With r2SCAN meta-GGA, we obtain for Ca2LaSc (P4mm) an absorption of a small sphere in water (400 to 700 nm) of 33 μm²/μm³ and an absorption of a small sphere in water (700 to 1350 nm) of 5.0 μm²/μm³.